First-principles data

rVV10 gives Cl_S in ZrSSe [No. 186] (1 of 8 replaced) a substitutional energy of -0.22 eV. DFT (PBEsol) predicts that a film with its surfaces parallel to the (100) planes of CaAu₂Si₂ (calcium gold silicide) (thickness: approx. 11 Å) has a density of electronic states g(E) within roughly 0.2 eV on either side of the Fermi level of 0.418 states/eV per atom. HSE12s+SOC gives Zr₄AuAs (zirconium gold arsenide) [No. 124] a calculated band gap of 0.00 eV. hybrid DFT (HSE06) gives the TlO₄Br(001) surface [No. 62] (7.6-Å-thick slab) a calculated band gap of 4.90 eV. PET-MAD-S 1.6 (machine-learned potential) predicts that the Sc-Pd-Zn compound Sc₅Pd₄Zn [No. 123] has an average volume per atom of 18.0 Å³ per atom. PET-OMat-S (machine-learned potential) predicts that V_Rh⁰ in LaMnRhGe₂ (lanthanum manganese rhodium germanide) [No. 119] (30-atom supercell, referenced to the pure elements) has a defect formation energy of 2.01 eV. r2SCAN-L predicts that Mg₂STe [No. 156] has an average volume per atom of 27.4 Å³ per atom. DFT (r2SCAN) gives the (001) surface of marrite (AgPbAsS₃) (3.6-Å-thick slab) an ionization energy of 5.28 eV. DFT (PBEsol) gives Bi_Ca⁰ (site 2 of 2) in Ca-Au-Bi compound Ca₈AuBi₅ [No. 82] (28 atoms/cell) a net magnetic moment of the simulation cell (spin only) of 0.970 μB and a maximum local spin moment of 0.131 μB. hybrid DFT (HSE06) predicts that V_As⁰ (next to 4 In) in InGa₂PAs₂ [No. 156] (36-atom supercell, referenced to the pure elements) (remark: doubtful: it includes the strain energy of another functional's geometry) has a defect formation energy of 2.26 eV. vdW-DF-cx gives Ag_Mn in MnGa₂Se₄ (manganese gallium selenide) [No. 82] (1 of 5 replaced) a net magnetic moment of the simulation cell (spin only) of 19.07 μB and a maximum local spin moment of 4.349 μB. MEAM (force field) predicts that the Co-Pd compound Co₅Pd [No. 164] has a wavenumber of the lowest-lying optical phonon at the Brillouin zone centre (negative if imaginary) of 74.39 cm^-1. SCAN+rVV10 predicts that the (010) surface of Ti-V-Cr compound TiV₄Cr [No. 12] (10.4-Å-thick slab) has a density of electronic states g(E) within roughly 0.2 eV on either side of the Fermi level of 1.334 states/eV per atom. hybrid DFT (HSE06) gives the (10-10) surface of V3Mo3Si2 [R32] (5.8 Å film) a density of electronic states g(E) within roughly 0.2 eV on either side of the Fermi level of 0.537 states/eV per atom. DFT (LDA) gives the Co-Al compound Co₅Al [No. 189] a density of electronic states g(E) within roughly 0.4 eV on either side of the Fermi level of 1.273 states/eV per atom, a near-EF spin polarization of -51.73 % and a maximum local spin moment of 1.353 μB. DFT (LDA) gives the Ba-Mg-Ag compound Ba₂MgAg₂ [No. 127] a density of electronic states g(E) within roughly 0.4 eV on either side of the Fermi level of 0.672 states/eV per atom. r2SCAN+rVV10 predicts that a sheet of SnGe2Te3 [P3m1] (1 layer) has a cleaving energy of 0.80 J m⁻². r2SCAN+SOC predicts that the (10-11) surface of Y4Ir2Pd [R-3m] (8.2 Å film) has an E_vac − EF of 2.75 eV. DFT (r2SCAN) predicts that Sr₅CaHfO₈ (strontium calcium hafnium oxide) [No. 71] has an average volume per atom of 16.9 Å³ per atom. DFT (PBEsol) gives Al_Ni⁰ (site 1 of 3) in Co-Ni-Al compound CoNi₃Al₂ [No. 99] (24 atoms/cell) a mean radial displacement of the defect's first coordination shell (positive outward) of 0.055 Å and a displacement d_max of the most displaced host atom of 0.138 Å. BEEF-vdW predicts that Al substituting for Ga in Ta4GaTe4Se4 [F-43m] (1 in 4) has a density of electronic states g(E) within roughly 0.4 eV on either side of the Fermi level of 0.595 states/eV per atom. HSEsol predicts that the (100) surface of In3Ga2P5 [Imm2] (8.0 Å film) has an ionization energy of 5.74 eV. HISS predicts that a (110) film of Ti2CO (about 8 Å thick, with V for the outermost Ti) has a maximum local spin moment of 1.740 μB. hybrid DFT (HSE06) predicts that Mg₂Al₃InTe₈ (magnesium aluminum indium telluride) [No. 6] has an average volume per atom of 33.5 Å³ per atom. hybrid DFT (HSE06) predicts that the (110) surface of LaPt₂SnP (lanthanum platinum tin phosphide) [No. 129] (4.5-Å-thick slab) (remark: doubtful: it includes the strain energy of another functional's geometry) has a surface formation energy of 0.92 J m⁻². DFT (r2SCAN) gives Rh_Zn⁰ in Rh-Zn-Ga compound RhZn₂Ga [No. 123] (32 atoms/cell) a density of electronic states g(E) within roughly 0.4 eV on either side of the Fermi level of 0.347 states/eV per atom. In experiments on CrSi2 (P6222), the band gap is 0.35 eV (C40 hexagonal, indirect). DFT (LDA) predicts that hexagonal CrSi₂ has a calculated band gap of 0.30 eV. DFT (PBEsol) gives the Nb-W compound Nb₄W₃ [No. 8] an average volume per atom of 16.6 Å³ per atom. DFT (PBEsol) predicts that the (010) surface of ZnVO₃ (zinc vanadium oxide) [No. 63] (15.2-Å-thick slab) has a maximum local spin moment of 0.773 μB. DFT (r2SCAN) gives Sb_P (next to 4 N) in P₄N₆O [No. 58] (1 of 16 replaced) (remark: doubtful) a substitutional energy of 4.43 eV. HSEsol predicts that the (10-10) surface of Ni-Au-In compound Ni₂AuIn [No. 183] (10.2-Å-thick slab) has a density of electronic states g(E) within roughly 0.2 eV on either side of the Fermi level of 0.350 states/eV per atom. TM gives the V-Cd-Ir compound V₈CdIr₇ [No. 107] (mid pair) (remark: doubtful: it includes the strain energy of another functional's geometry) a pair binding energy (negative = bound) of 0.299 eV.